oxygen-vacancy–nitrogen complex near the interface of an amorphous Al2O3 film on amorphous InGaZn4O7, within non-crystalline InGaZn4O7, 0.2 Å from interface no. 2 / r2SCAN (remark: one site in one model; the glass itself may hold the carrier; includes a wider rearrangement of the stack; the same calculation in HSE06 missed its lab check) / trap energy ET − EV for the +3/-1 transition, with respect to the a-InGaZn4O7 valence band: 0.93 eV